1. ordered Sn0.25Ge0.75O2 in C2/m, #12, vanadium at the germanium position (site 2 of 2), 1 in every 9 substituted: HSE lattice parameter along the a axis 8.953 angstrom, b lattice parameter 5.920 angstrom, c-axis lattice parameter 4.508 angstrom, mean dopant–neighbour distance over the 6 closest atoms 1.917 angstrom, change in cell volume per atom 0.395 %